Simulation summary

1. potassium orthovanadate in I-42m: r2SCAN meta-GGA modulus of rigidity 9 GPa, Young's modulus E 26 GPa
2. LaHfSbO6 in P312: r2SCAN meta-GGA degree of elongation of the equilibrium particle shape 1, Wulff shape flatness 1.23, weighted surface energy of the Wulff shape 1.09 J m⁻², formation energy ΔEf for a 5 nm crystallite -2.822 eV atom⁻¹, Wadell sphericity of the Wulff polyhedron 0.92
3. WIr11 in P-3m1, (0001) face: r2SCAN meta-GGA surface energy 2.29 J m⁻²
4. TiNb3O6 in R-3, (10-11) surface: the study of adsorption in HSE06+D4 (starting from r2SCAN's structures) adsorption energy E_ads of CO calculated using HSE06 with the D4 dispersion correction -0.65 eV, adsorption energy E_ads of H2O calculated using HSE06 with the D4 dispersion correction -1.24 eV, E_ads(CO) − E_ads(H2O) (HSE06+D4) 0.59 eV
5. Ge2SiO6 in Ibam: r2SCAN meta-GGA formation energy from the elements -2.14 eV atom⁻¹
6. 8H-SiC in P63mc, (10-11) surface: r2SCAN meta-GGA (remark: may be polar) surface energy 3.72 J m⁻² [lab value: SiC (phase not stated): mean surface energy = 2.8 J/m² (ceramic)]
7. Th2Zr3Ge4 in Pnma: r2SCAN meta-GGA total magnetic moment per atom 0.00 μB per atom
8. Sc4ZrN4 in I4/m: r2SCAN meta-GGA bulk modulus K 177 GPa
9. La7InTa8O8N16 in Cm, (01-2) face: r2SCAN meta-GGA (remark: may be polar) surface energy 1.36 J m⁻²
10. Ti3SnO in Cmcm, (130) face: the study of adsorption in HSE06+D4 (starting from r2SCAN's structures) ΔE_H* (HSE06+D4) -1.43 eV
11. Ca4PdCu3 in Pm: r2SCAN meta-GGA total magnetic moment per atom 0.00 μB per atom
12. LuVO3 in Pnma, (100) surface, on: cation: r2SCAN+U (remark: with the NH3 split) Ead of NH3 on a metal(loid) cation -1.85 eV
13. La31Sc in Pm-3m: r2SCAN meta-GGA bulk modulus K 19 GPa
14. Ta2CrB2 in P4/mbm: r2SCAN meta-GGA degree of elongation of the equilibrium particle shape 1, Wulff shape flatness 1, area fraction of the dominant facet family in the Wulff shape 42 %, weighted surface energy of the Wulff shape 3.74 J m⁻², formation energy ΔEf for a 5 nm crystallite -0.399 eV atom⁻¹, Wadell sphericity of the Wulff polyhedron 0.96
15. arsenopyrite-type RuSbTe: a search for surface states (r2SCAN) (remark: may differ on a face or cut of like energy) surface band gap (semilocal DFT) 0.00 eV
16. CrB-type niobium monoboride, (111) face: r2SCAN meta-GGA (remark: on (111), N next to Nb, H to B and Nb) adsorption energy ΔE_ads of NH3 dissociated into neighboring fragments, calculated with r2SCAN -1.78 eV
17. MnPt7 in Fm-3m, (211) face: r2SCAN meta-GGA surface energy 1.99 J m⁻²
18. AgAl3As2Se2 in P-4m2: r2SCAN meta-GGA total magnetic moment per atom 0.00 μB per atom
19. chalcopyrite silver gallium sulfide in I-42d: r2SCAN meta-GGA high-frequency dielectric constant ε∞ (r2SCAN) 6.25 [lab value: electronic permittivity = 5.7 (chalcopyrite)]
20. ZrNbN2 in R-3m, (10-14) surface: r2SCAN meta-GGA r2SCAN-calculated hydrogen adsorption energy ΔE_H -0.30 eV, OH adsorption energy using the regularized-restored SCAN (r²SCAN) functional -1.678 eV, atomic hydrogen adsorption energy minus OH adsorption energy from the r²SCAN meta-GGA 1.38 eV
21. Pb6SnO8 in F-43m: r2SCAN meta-GGA calculated E_gap 2.64 eV
22. Mn4FeCo3 in Immm: r2SCAN meta-GGA minimum site-exchange energy of two unlike atoms 0.13 eV
23. SrPd3P2 in C2/m: r2SCAN meta-GGA atomic volume 17.4 A^3/atom
24. Co8(PO4)4BrF3 in P1: r2SCAN+U (remark: the magnetic order is undecided) total magnetic moment per atom 0.00 μB per atom
25. Ac2InTe in Cmcm: r2SCAN+rVV10 calculated E_gap 0.00 eV
26. Fe4Ni in R-3m: r2SCAN+rVV10 weighted surface energy of the Wulff shape 2.80 J m⁻², Wulff shape flatness 1, degree of elongation of the equilibrium particle shape 1.01, Wadell sphericity of the Wulff polyhedron 0.98, formation energy ΔEf for a 5 nm crystallite 0.212 eV atom⁻¹
27. Mn6ZnGaN2 in Fm-3m: r2SCAN meta-GGA formation energy from the elements -0.39 eV atom⁻¹
28. ordered Cd0.2Zn0.8Te0.8Se0.2 in Imm2, (010) face: r2SCAN+rVV10 surface energy 0.42 J m⁻²
29. Ti2GaSi3 in Amm2: r2SCAN meta-GGA modulus of rigidity 108 GPa, Young's modulus E 256 GPa
30. BiIrS in P2_13: derived from a search for surface states (r2SCAN) (remark: may differ on a face or cut of like energy; a narrow gap among heavy atoms, without spin-orbit coupling) semilocal Eg(surface)/Eg(bulk) 42 %
31. BaGa2As2 in P2/m, (110) surface: r2SCAN meta-GGA surface energy 0.54 J m⁻²
32. Hf5BN4 in I4/m, (310) surface: r2SCAN meta-GGA surface energy 1.72 J m⁻²